HSE06 hybrid DFT predicts that CdZn4S2Te3 (R3m) (under biaxial strain of +0.8% in the (10-10) plane) (remark: without LO-TO splitting) has a highest phonon wavenumber at q = 0 (without LO–TO splitting) of 317 cm^-1.

DFT (PBEsol) gives SrPtP (P6_3/mmc) a DOS within ~0.2 eV of E_F of 0.527 states/eV per atom, a Hill-averaged shear modulus G_H of 37.31 GPa, a Young's modulus (Voigt–Reuss–Hill average) of 98.91 GPa, a C11 of 184.3 GPa, a C12 of 120.5 GPa and a C13 of 46.42 GPa.

vdW-DF-cx predicts that ZrV2C2 (R-3m) has a formation energy per atom of -0.59 eV/atom.

Stillinger-Weber (force field) gives ordered Hg0.8Zn0.2S (I-4m2) (-0.5% strain applied along the [100] axis) a lowest zone-center optical phonon frequency (negative if imaginary) of 35.43 cm^-1.

HLE17 predicts that HfGeSe4 (I4_1/a) has a DOS within ~0.4 eV of E_F of 0.281 states/eV per atom.

SevenNet-0 (machine-learned potential) predicts that Cs2SbO3F (I4mm) has a K_0 of 24 GPa.

DFT (PBEsol) gives Bi4O4TeSe (Cmmm) a formation energy per atom of -1.01 eV/atom.

PET-OMAD-S (machine-learned potential) gives Mg3ZnSeTe3 (Cm) (remark: without LO-TO splitting) a highest phonon wavenumber at q = 0 (without LO–TO splitting) of 285 cm^-1.